Calculated properties

DFT-PBEsol predicts that O on the H site (O_H) (1-fold site) in LAH (LiAlH4) in Cmm2 (biaxial ε∥ = +0.75% on (110), 6.25% O) has an average distance from the impurity site to its closest neighbour of 1.739 Å and a relative change in volume per atom of -3.621 %. DFT-PBE predicts that Te on the I site (Te_I) in vacancy-ordered double perovskite cesium hexaiodostannate(IV) (1 out of 24) has an average distance from the impurity site to its closest neighbour of 2.854 Å and a relative change in volume per atom of -1.431 %. DFT-PBE predicts that S on the Cl site (S_Cl) in potassium hexachloropalladate (K2PdCl6) in Fm-3m (doped with 16.7% sulfur) has an average distance from the impurity site to its closest neighbour of 2.297 Å and a relative change in volume per atom of -1.261 %. DFT-PBEsol gives O on the F site (O_F) in caesium hexafluorotitanate (Cs2TiF6) in P-3m1 (doped with 8.33% oxygen) an average distance from the impurity site to its closest neighbour of 1.906 Å and a relative change in volume per atom of 0.713 %. DFT-PBEsol predicts that F on the O site (F_O) (2-fold site) in Na3NO3 in I4cm (doped with 8.33% fluorine) has an average distance from the impurity site to its closest neighbour of 2.219 Å and a relative change in volume per atom of 2.361 %. DFT-r2SCAN predicts that Te on the I site (Te_I) in cesium hexaiodoplatinate (Cs2PtI6) in Fm-3m (doped with 16.7% tellurium) has an average distance from the impurity site to its closest neighbour of 2.645 Å and a relative change in volume per atom of -1.824 %. DFT-r2SCAN gives Cl on the Br site (Cl_Br) in vacancy-ordered double perovskite potassium hexabromoosmate(IV) (1 out of 24) an average distance from the impurity site to its closest neighbour of 2.318 Å and a relative change in volume per atom of 0.137 %. DFT-r2SCAN predicts that Ga substituting for Si (site 5 of 5) in Si5C3Ge2 in Cm (6.67% Ga) (remark: doubtful) has an average distance from the impurity site to its closest neighbour of 1.976 Å. DFT-r2SCAN gives O on the F site (O_F) in double perovskite Cs2AgInF6 in Fm-3m (doped with 8.33% oxygen) an average distance from the impurity site to its closest neighbour of 2.048 Å and a relative change in volume per atom of -3.033 %. DFT-PBEsol predicts that P substituting for O (next to 1 Si) in HfSiO4 in P-6m2 (1 in 24) has an average distance from the impurity site to its closest neighbour of 2.219 Å and a relative change in volume per atom of -3.300 %. DFT-PBEsol predicts that As on the O site (As_O) (site 5 of 7) in orthorhombic lanthanum dititanate in Cmc2_1 (doped with 7.14% arsenic) has an average distance from the impurity site to its closest neighbour of 2.532 Å and a relative change in volume per atom of 13.25 %.